Si dangling bond (backed by two Si and one Ge) with P in place of the Si near the interface of HfO2/SiO2 on Si0.75Ge0.25(001) strained to Si, 0.5 Å inside Si0.75Ge0.25 from interface 1, the top Si0.75Ge0.25 (001) surface capped by SiO2 by r2SCAN meta-GGA (remark: one site in one model; not checked against measurements) -> passivation reaction energy (negative if exothermic) exchanging atoms with black P and Si (Fermi level at mid-gap of Si0.75Ge0.25) -1.21 eV